DFT results

compound; space group; method; remark; result
cubic LaPt2(111) deposited on hexagonal AlN(11-20); -; r2SCAN+rVV10; this method failed a lab check: work of separation; work of separation 2.37 J/m2
Ti5B6(010) surface; Cmmm, orthorhombic; r2SCAN; -; surface energy 2.18 J/m2
P63/mcm Ti5Si3(10-10) on F-43m NbFeSb(110); -; r2SCAN+rVV10; this method failed a lab check: work of separation; work of separation 3.95 J/m2
Fm-3m ScSe(100) on Pm-3m NbRh3(100); -; r2SCAN+rVV10; -; "work of separation 2.98 J/m2; closest atomic contact across the interface 2.39 Å; junction contact potential -1.92 eV"